DFT results

Within HSE06-D3(BJ)//r²SCAN+rVV10, the etch step (*O)SiF3 + HF(g) → *OH + SiF4(g) (HF breaking the last Si-O back bond) on (101)-oriented α-cristobalite SiO2 with 4.9 single surface silanol groups per square nanometer (simulation cell of 1.63 nm²) is found to have a calculated thin-slab energy gap before the reaction step, taking surface states into account of 7.75 eV, a highest occupied level of the slab relative to the vacuum level before reaction of -9.20 eV, an energy of the lowest unoccupied state of the initial slab, referenced to vacuum of -1.45 eV, a calculated energy gap Eg of the thin slab with its surface states at the transition state of 7.82 eV, a calculated band gap Eg of the thin slab after reaction (surface states included, any gas-phase product removed) of 7.76 eV and a highest occupied eigenvalue of the reacted slab, referenced to the vacuum level, with no gas-phase products present of -9.22 eV.

The etch step (*Si)3Si• + COF2(g) → (*Si)3SiF + COF(g) (the dangling bond taking F from COF2) on H-terminated Si(111) (one H per surface Si atom) (simulation cell of 1.15 nm²) was studied in HSE06-D3(BJ)//r²SCAN+rVV10 (remark: its k-points omit Γ, so the gap may be too wide), where its calculated thin-slab energy gap before the reaction step, taking surface states into account equals 1.50 eV, its highest occupied level of the slab relative to the vacuum level before reaction equals -5.30 eV, its energy of the lowest unoccupied state of the initial slab, referenced to vacuum equals -3.79 eV, its calculated energy gap Eg of the thin slab with its surface states at the transition state equals 0.97 eV, its calculated band gap Eg of the thin slab after reaction (surface states included, any gas-phase product removed) equals 1.84 eV and its highest occupied eigenvalue of the reacted slab, referenced to the vacuum level, with no gas-phase products present equals -5.50 eV.

Within HSE06-D3(BJ)//r²SCAN+rVV10, the etch step (*N)2SiF2 + HF(g) + HF(g) → (*N)SiF3 + *NH + HF(g) (HF breaking the Si-N back bond, with a second HF as the proton's relay; once the site has reacted with 1 HF) on a-Si3N4 with coverages of 4.3 nm⁻² for F and 4.3 nm⁻² for NH (attack on the 1.72 Å bond of the Si with pre-reaction bonds to F (1.58, 1.58 Å) and N (1.72, 1.74 Å), in a cell of 1.16 nm²) (remark: its edge-sharing tetrahedra may be unusually reactive; one patch of a glass that a learned potential made; one site of one small amorphous model; the surface is metastable, as it has a lower form) is found to have a calculated band gap Eg of the thin slab after reaction (surface states included, any gas-phase product removed) of 5.07 eV, a highest occupied eigenvalue of the reacted slab, referenced to the vacuum level, with no gas-phase products present of -6.74 eV and a vacuum-aligned lowest unoccupied level of the product slab, free of gaseous products of -1.66 eV.